[DFT (PBEsol)] hexagonal GeIr3Si2Ti3 (space group P-6), +2% biaxial strain in the (0001) plane: DOS near E_F (about ±0.2 eV) = 0.874 states/eV per atom, strain-induced change in total energy = 13.89 meV atom⁻¹, average in-plane normal stress (+ tensile, − compressive) = 7.495 GPa